DFT results

[AK13] Cd3Zn4S7 in R3m: electron effective mass = 0.29 m0